| formula | space group | functional | result |
|---|---|---|---|
| Bi2 O5 Zr1 | Pnma, no. 62 | a learned potential, on a structure that the potential relaxed and DFT didn't | equilibrium volume V_0 from ML force field relaxation only (no DFT relaxation) 15.90 Å^3/atom; MLIP formation energy (MLIP-relaxed structure, no DFT relaxation) -2.017 eV per atom; machine-learned force field energy above the hull of competing phases (MLFF-optimised geometry, not optimised by DFT) 150 meV/atom |
| La2NiInO6 | Pmn21 | r2SCAN+U | formation energy from the elements -2.65 eV per atom |
| Be3 N1 P1 | R3c, no. 161 | DFT (r2SCAN) | formation energy from the elements -0.40 eV per atom |
| Ba2 Ga1 O6 Sb1 | Fm-3m, no. 225 | DFT (r2SCAN) | modulus of rigidity 90 GPa; E 227 GPa |
| C2 Ta5 Zr1 | P4mm, no. 99 | DFT (r2SCAN) | magnetic moment per atom 0.00 μ_B/atom |
| Ba1 Mo2 O7 | Pbcm, no. 57 | DFT (r2SCAN) | atomic volume 18.0 Å^3/atom |
| Ba2NiAs2 | P21/c | DFT (r2SCAN) | atomic volume 29.6 Å^3/atom |
| Nb2VS4 | Pbcm | hybrid DFT (HSE06) | calculated band-gap energy 0.55 eV |
| MgSn5N4 | P2/m | r2SCAN+rVV10 | density 6.98 g/cm3; energy relative to competing phases 291 meV/atom; cohesive energy (E_coh) 3.78 eV per atom; N(E_F) 0.19 per eV per atom |
| Br2 Cd1 | Pa-3, no. 205 | r2SCAN+rVV10 | atomic volume 26.7 Å^3/atom |
| Al3 C6 Mn4 Mo2 Ti3 | Cmcm, no. 63 | DFT (r2SCAN) | magnetic moment per atom 0.00 μ_B/atom |
| Fe1 Ni2 Sn3 | Cmmm, no. 65 | DFT (r2SCAN) | atomic volume 17.5 Å^3/atom |
| TaNbOs6C2 | P4/mmm | DFT (r2SCAN) | modulus of rigidity 173 GPa; E 446 GPa |
| Be1 O5 Zn4 | I-4, no. 82 | DFT (r2SCAN) | atomic volume 10.6 Å^3/atom |
| (210) Fe2 Ni1 surface | Pnma, no. 62 | DFT (r2SCAN) | electron work function 4.89 eV |
| (221) H1 Li2 Pd2 surface | Cmce, no. 64 | DFT (PBEsol) | surface energy γ 1.08 J/m2 |